Formula; Symmetry; Theory; Cell volume per atom [A^3/atom]
ScInB2N4; P4/mmm; SCAN+rVV10; 9.6